Task: estimate the PBE result for LiPt2Al [Fm-3m].
Answer: mass density 12.94 g/cm^3, energy relative to competing phases -111 meV per atom, atomisation energy per atom 4.97 eV/atom and DOS at the Fermi level 0.52 per eV per atom

Task: estimate the r2SCAN result for Cs2PaF7 [C2/c].
Answer: mass density 5.67 g/cm^3, energy relative to competing phases -39 meV per atom and atomisation energy per atom 5.16 eV/atom

Task: estimate the r²SCAN+U result for ZnCo2O4 (zinc cobaltite) [Fd-3m].
Answer: mass density 6.25 g/cm^3 and energy relative to competing phases -47 meV per atom

Q: What does r2SCAN give for Au2PbP2 [Cmcm]?
A: The mass density is 10.41 g/cm^3, the atomisation energy per atom is 3.45 eV/atom and the DOS at the Fermi level is 0.345 per eV per atom.